Computed values

CaZrGeO5 (P-1) / Boltzmann equation in the hybrid HSE06 / relative coherence contribution to the lattice thermal conductivity at 300 K (BTE, HSE06) 26.44 % / HSE06 Boltzmann-transport lattice thermal conductivity anisotropy (highest/lowest direction) at 300 K 1.29 / lattice thermal conductivity along the least conductive direction at 300 K (BTE, HSE06) 1.97 W/m-K / HSE06 average phonon linewidth-to-frequency ratio at 300 K 4.6 % / direction-averaged lattice thermal conductivity κ_lat at 300 K from the HSE06 phonon BTE 2.30 W/m-K
RbYTe2 (P63/mmc) / Boltzmann equation in the hybrid HSE06 / relative coherence contribution to the lattice thermal conductivity at 300 K (BTE, HSE06) 3.59 % / maximum-to-minimum directional phonon thermal conductivity ratio at 300 K from HSE06 2.06 / HSE06 lattice thermal conductivity along the least conductive direction at 300 K 1.27 W/m-K / HSE06 average phonon linewidth-to-frequency ratio at 300 K 1.6 % / direction-averaged lattice thermal conductivity κ_lat at 300 K from the HSE06 phonon BTE 2.17 W/m-K